First-principles data

GeNbSiTi [Cm, #8], neutral Ti vacancy, 32-atom cell, from the pure elements by DFT-PBE -> defect formation enthalpy ΔHf 2.10 eV
tungstenite (S2W) [P63/mmc, #194], neutral W vacancy, 24-atom cell, W-rich by PBE+D3(BJ) -> defect formation enthalpy ΔHf 6.45 eV
ordered Sn0.25Ge0.75 [P3m1, #156], neutral Ge vacancy (site 2 of 9), 36-atom cell, Sn-rich by DFT (LDA) (remark: doubtful: it includes the strain energy of another functional's geometry) -> defect formation enthalpy ΔHf 2.73 eV
PdNiGe [P4/nmm], neutral Ge vacancy, 24-atom cell, from the pure elements by DFT-PBEsol -> defect formation enthalpy ΔHf 2.75 eV